DFT results

## YThP2 [#166]
PBEsol, fully quasi-harmonic results
mean linear thermal expansion at 300 K in the full quasi-harmonic approximation by PBEsol: 7.7 10⁻⁶/K

## Al3B4N [#8]
PBEsol, fully quasi-harmonic results
mean linear thermal expansion at 300 K in the full quasi-harmonic approximation by PBEsol: 5.6 10⁻⁶/K

## Zr3Nb2Ge3B [P63/mcm]
PBEsol results
mean linear thermal expansion at 300 K in the full quasi-harmonic approximation by PBEsol: 7.1 10⁻⁶/K
share of the other modes' expansion at 300 K that stiffening modes cancel, by PBEsol: 0.0 %

## Sr4LaRh6P6 [#229]
PBEsol results
mean linear thermal expansion at 300 K in the full quasi-harmonic approximation by PBEsol: 11.0 10⁻⁶/K
share of the other modes' expansion at 300 K that stiffening modes cancel, by PBEsol: 0.0 %

## Zr5Ge3B [#193]
PBEsol results
mean linear thermal expansion at 300 K in the full quasi-harmonic approximation by PBEsol: 7.8 10⁻⁶/K
share of the other modes' expansion at 300 K that stiffening modes cancel, by PBEsol: 0.0 %
mismatch with 8 × 10⁻⁶/K of the mean linear thermal expansion from 300 to 1000 K by PBEsol: 0.0 10⁻⁶/K

## NdOs2B2 [#70]
PBEsol, fully quasi-harmonic results
mean linear thermal expansion at 300 K in the full quasi-harmonic approximation by PBEsol: 4.4 10⁻⁶/K

## LaTc2P2 [#139]
PBEsol, fully quasi-harmonic results
mean linear thermal expansion at 300 K in the full quasi-harmonic approximation by PBEsol: 9.3 10⁻⁶/K

## YbAg5 [P63mc]
PBEsol results
mean linear thermal expansion at 300 K in the full quasi-harmonic approximation by PBEsol: 22.0 10⁻⁶/K
share of the other modes' expansion at 300 K that stiffening modes cancel, by PBEsol: 1 %
product of the bulk modulus at 0 K and the squared mean linear expansion at 300 K by PBEsol: 31.3 J/(m³ K²)